SevenNet-l3i5 (machine-learned potential) run on Co2SiGe2 [P-3m1, No. 164] finished: C44 = 31.72 GPa, Poisson's ratio from the Hill-averaged bulk and shear moduli = 0.385, vL (polycrystal) = 5.083 km/s, S-wave velocity of the polycrystalline material = 2.195 km/s, Debye temperature (elastic) = 311.9 K
DFT-PBEsol run on GaAl2B2P5 [Imm2] finished: bulk modulus B0 = 110 GPa
DFT (LDA) run on MoReS3Se [P3m1] finished: DOS near EF (about ±0.2 eV) = 0.478 states/eV per atom
PET-OMAD-S+D3(BJ) (machine-learned potential) run on In7As2Sb5 [R3m, No. 160] finished: E_f = -0.01 eV per atom
MACE-MPA-0+D3(BJ) (machine-learned potential) run on Hg6ZnS2Se5 [R3m, No. 160] finished: cell volume per atom = 27.6 Å3/atom
DFT (r2SCAN) run on MgHgTe2 [Pmn21] finished: E_f = -0.61 eV per atom
DFT (r2SCAN) run on ordered Hf0.75Ti0.25O2 [P-43m, No. 215] finished: theoretical bandgap = 3.87 eV
MACE-MPA-0 (machine-learned potential) run on ordered SrCdSi0.5Ge0.5 [P4mm, No. 99] finished: lowest optical phonon frequency at Γ (imaginary shown as negative) = 79.32 cm^-1
SCAN run on RbMgAgTe2 [I-4m2, No. 119], under uniaxial strain of -0.5% in the [001] direction finished: elastic strain energy = 0.099 meV/atom, uniaxial stress σ (positive in tension) = -0.160 GPa
DFT (r2SCAN) run on NaBi2TaO6 [R3] finished: lowest optical phonon frequency at Γ (imaginary shown as negative) = 77.75 cm^-1, one-third of the trace of the high-frequency dielectric tensor = 5.059, directionally averaged long-wavelength refractive index = 2.249, birefringence n∥ − n⊥ relative to the optic axis = -0.106
DFT-PBEsol run on CdMoN2 [P63mc] finished: C33 = 407.9 GPa, C44 = 46.31 GPa, Poisson's ratio from the Hill-averaged bulk and shear moduli = 0.304, vL (polycrystal) = 6.215 km/s, S-wave velocity of the polycrystalline material = 3.298 km/s, Debye temperature (elastic) = 482.8 K
DFT-PBEsol run on In2Al4As3PSb2 [C2, No. 5] finished: E_f = -0.25 eV per atom
MACE-MPA-0 (machine-learned potential) run on Mn8N [Fm-3m, No. 225] finished: G_Hill = 62.55 GPa, Hill Young's modulus EH = 165.7 GPa, C11 = 204.3 GPa, C12 = 133.9 GPa, C44 = 91.94 GPa, Poisson's ratio from the Hill-averaged bulk and shear moduli = 0.325
HSE12s run on Ti3LiAl2 [Cmmm] finished: theoretical bandgap = 0.00 eV
DFT (r2SCAN) run on KBiW2O8 [I-4], on the lattice of AgBiW2O8 (remark: without LO-TO splitting) finished: ω_max(Γ) = 937 cm^-1
rev-vdW-DF2 run on Sc6Ga2O [Fm-3m, No. 225] finished: DOS near EF (about ±0.2 eV) = 1.037 states/eV per atom
r²SCAN+D3(BJ) run on SnPt2S2Te4 [C2/m, No. 12] finished: DOS near EF (about ±0.4 eV) = 0.242 states/eV per atom, frequency of the highest optical mode at Γ in the computed cell = 282.2 cm^-1
GFN1-xTB (tight binding) run on Cu2CdI4 [I-42m, No. 121] finished: cell volume per atom = 33.4 Å3/atom
BEEF-vdW run on ZrIr2Cu [P4/mmm, No. 123] finished: E_f = -0.56 eV per atom
DFT-PBEsol run on Na5Al2 [R-3m, No. 166] (remark: without LO-TO splitting) finished: ω_max(Γ) = 275 cm^-1
optB86b-vdW run on W5MoN6 [P-6m2] finished: DOS near EF (about ±0.4 eV) = 0.538 states/eV per atom
hybrid DFT (HSE06) run on SrZn2GaSi [I4mm, No. 107], under uniaxial strain of +1.6% in the [100] direction finished: DOS near EF (about ±0.2 eV) = 0.206 states/eV per atom, elastic strain energy = 1.813 meV/atom, uniaxial stress σ (positive in tension) = 1.774 GPa
HSEsol run on CrB-type TaB, (001) plane strained biaxially by +1.6% finished: lowest optical phonon frequency at Γ (imaginary shown as negative) = 161.3 cm^-1
r²SCAN+rVV10 run on ordered W0.75Mo0.25Se0.5Te1.5 [P3m1, No. 156], under uniaxial strain of -1.2% in the [1-100] direction finished: elastic strain energy = 1.615 meV/atom, uniaxial stress σ (positive in tension) = -1.787 GPa
EV93 run on Al2BN2P [Imm2, No. 44] finished: one-third of the trace of the high-frequency dielectric tensor = 6.506, directionally averaged long-wavelength refractive index = 2.551
DFT-PBEsol run on La2Au3Sb [Pmm2, No. 25] finished: DOS near EF (about ±0.2 eV) = 0.553 states/eV per atom, direction-averaged Drude plasma frequency = 3.505 eV, orientationally averaged ρλ figure of merit = 18.57 10⁻¹⁶ Ω m²
CHGNet 0.3.0 (machine-learned potential) run on Nb3CuAu2Zn6 [Cmmm, No. 65], under uniaxial strain of -2.4% in the [010] direction finished: cell volume per atom = 15.7 Å3/atom
DFT (r2SCAN) run on MoAu3Zn2 [P4/mmm] finished: E_f = -0.03 eV per atom
hybrid DFT (HSE06) run on BaLaSi2Ge2 [P-3m1, No. 164], at the lattice parameters of BaLaAl2Ge2 finished: theoretical bandgap = 0.00 eV
r²SCANh run on AuCu2VSe4 [P-42m, No. 111] finished: theoretical Eg^dir = 1.712 eV
DFT (r2SCAN) run on MgS [P4_2/mnm, No. 136] finished: lattice parameter along the a axis = 6.809 angstrom, lattice constant c = 4.059 angstrom, theoretical density = 1.989 g/cc, ⟨dNN⟩ = 2.427 angstrom, shortest S nearest-neighbour distance = 2.427 angstrom, longest S bond length in the first coordination shell = 2.466 angstrom [lab value: MgS (cubic, Fm-3m): density = 2.68 g/cm³ (298 K)]
DFT (r2SCAN) run on Mg3Cu2 [P-3m1, No. 164], at the lattice parameters of Mg3Zn2 finished: DOS near EF (about ±0.2 eV) = 0.465 states/eV per atom, direction-averaged Drude plasma frequency = 7.098 eV, in-plane Drude plasma frequency = 6.984 eV, c-axis unscreened plasma energy = 7.320 eV, orientationally averaged ρλ figure of merit = 9.239 10⁻¹⁶ Ω m², product of resistivity and electron mean free path in the ab plane = 9.806 10⁻¹⁶ Ω m²